Calculated properties

| Compound | Symmetry | Functional | E_form [eV/atom] |
|---|---|---|---|
| tetragonal NiAuMg2 | P4/mmm | GGA-PBEsol | -0.33 |
| tetragonal ordered ZnSn0.5Si0.5As2 | I-4 | r2SCAN-L | -0.23 |